First-principles data

- interfacial Si dangling bond (C₃ back-bonds) at nitrided SiO2 on polar 4H-SiC, 0.7 Å into the 4H-SiC from interface 1, the Si face, (0001), of 4H-SiC against nitrided SiO2, total charge +1, reaction: Si-H + H in a bond of the channel → bare Si + H2: HISS (remark: one path at one site in one model; the bonds that change differ from those named; the same calculation in HSE06 missed its lab check) energy of the initial state relative to the neutral dangling bond alone, H2 in the gas and a hole at the valence edge of 4H-SiC -1.56 eV, energy of the transition state relative to the neutral dangling bond alone, H2 in the gas and a hole at the valence edge of 4H-SiC -0.82 eV, energy of the final state relative to the neutral dangling bond alone, H2 in the gas and a hole at the valence edge of 4H-SiC -1.99 eV